{"formula": "monoclinic K₂CdBr₂Cl₂", "sg": "C2/m", "case": "-1.5% isotropic strain within the (001) plane", "xc": "DFT-PBEsol", "lowest Γ-point phonon frequency excluding acoustic modes (imaginary reported as negative) [1/cm]": 52.52}
{"formula": "CrB-type ScSi", "case": "-3% axial strain along [010] at fixed cross-section", "xc": "CHGNet 0.3.0 (machine-learned potential)", "lowest Γ-point phonon frequency excluding acoustic modes (imaginary reported as negative) [1/cm]": 69.38}
{"formula": "rhombohedral PbHgZn₂S₄", "sg": "R3m", "xc": "MACE-MPA-0 (machine-learned potential)", "lowest Γ-point phonon frequency excluding acoustic modes (imaginary reported as negative) [1/cm]": 15.11}
{"formula": "orthorhombic W₃Nb", "sg": "Ama2", "xc": "DFT-PBEsol", "lowest Γ-point phonon frequency excluding acoustic modes (imaginary reported as negative) [1/cm]": 101.8, "electron-phonon coupling strength λ": 0.500, "electronic mean free path ℓ at 300 K [nm]": 4.492}